DFT results

When Al-substituted rutile TiO2 (16-f.u. supercell, 2 Al_Ti, 1 oxygen vacancy) (film orientation: (100), biaxial strain: +2%, space group: P1, configuration: lowest in energy found) is calculated with r2SCAN+rVV10 (remark: not checked against measurements; the rutile cell can't hold a distortion that may lower it), the normalized projection of the VBM onto O atoms is 0.98 and the titanium character of the conduction-band-edge states is 0.95.
When anatase TiO2 ((001) film at -0.5% biaxial strain, space group I41/amd) is calculated with r2SCAN+rVV10 (remark: not checked against measurements), the normalized projection of the VBM onto O atoms is 0.98 and the titanium character of the conduction-band-edge states is 0.98.
When perovskite (BaTiO3)_8 containing 2 substitutional Ca at Ba positions (single stress-free SQS cell, P4mm) is calculated with r2SCAN+rVV10 (remark: not checked against measurements), the normalized projection of the VBM onto O atoms is 0.99 and the titanium character of the conduction-band-edge states is 0.96.
When perovskite-phase SrTiO3 with La occupying 1 of the Sr sites and Al occupying 1 of the Ti sites in 4 formula units (film orientation: (001), biaxial strain: +3%, space group: P1, configuration: lowest in energy found) is calculated with r2SCAN+rVV10 (remark: not checked against measurements; for one orientation of the dopants), the normalized projection of the VBM onto O atoms is 0.96, the titanium character of the conduction-band-edge states is 0.88 and the oxygen character of the conduction-band-edge states is 0.09.
When La-doped anatase TiO2 with 1 La on the Ti sublattice and 1 H at interstitial sites per 16 f.u. (unstressed, most stable arrangement identified, Pm space group) is calculated with r2SCAN+rVV10 (remark: not checked against measurements), the normalized projection of the VBM onto O atoms is 0.96 and the titanium character of the conduction-band-edge states is 0.96.
We ran r2SCAN+rVV10 on perovskite CaTiO3 with 4 Sn for Ti in 8 formula units (one quasi-random cell, stress-free, space group P1) (remark: not checked against measurements) and found that its normalized projection of the VBM onto O atoms is 0.93, its titanium character of the conduction-band-edge states is 0.87 and its oxygen character of the conduction-band-edge states is 0.10.
We ran r2SCAN+rVV10 on rutile TiO2 with 2 Ti replaced by Sc and 1 by W in a supercell of 8 formula units (lowest-energy configuration found, zero stress, space group Imm2) (remark: not checked against measurements) and found that its normalized projection of the VBM onto O atoms is 0.98, its titanium character of the conduction-band-edge states is 0.65, its tungsten character of the conduction-band-edge states is 0.24 and its oxygen character of the conduction-band-edge states is 0.10.
When rutile-structured TiO2 with Ti-site Si substitution (1 in 8 f.u.) ((110) film coherently strained to SnO2, space group P1) is calculated with r2SCAN+rVV10 (remark: not checked against measurements; for one orientation of the dopants), the normalized projection of the VBM onto O atoms is 0.98, the titanium character of the conduction-band-edge states is 0.92 and the oxygen character of the conduction-band-edge states is 0.08.